At the DFT-PBEsol level, WAs2 [C2/m] shows a DOS within ~0.2 eV of E_F of 0.392 states/eV per atom.

According to r2SCAN+SOC, RuTa2 [C2/m, monoclinic] (uniaxial strain ε = +2.4% along [100]) has a calculated E_gap of 0.0 eV.

At the AM05 level, AlCo4Ti5 [P4/mmm, tetragonal] (-3% isotropic strain within the (110) plane) (remark: doubtful) shows a DOS within ~0.2 eV of E_F of 1.177 states/eV per atom.

At the DFT-PBEsol level, MnBa2B2O6 [C2/m, monoclinic] (moments aligned ferromagnetically) shows a largest local magnetic moment (spin contribution) of 4.114 μB.

At the DFT (r2SCAN) level, triclinic WCuO4 (+2.4% isotropic strain within the (001) plane) shows a maximum first-shell W–neighbour separation r_max of 2.203 Å and a strain perpendicular to the (001) plane of -2.262 %.

According to hybrid DFT (HSE06), Ni3Sn [P63/mmc] (at 8 GPa) has a DOS within ~0.2 eV of E_F of 0.295 states/eV per atom.

According to DFT (r2SCAN), ordered BaMg0.75Zn0.25 [P4/mmm, tetragonal] has a bulk modulus B of 18 GPa.

At the DFT-PBEsol level, Ga3InAs3Sb [P3m1, trigonal] shows an E_f of -0.2 eV/atom.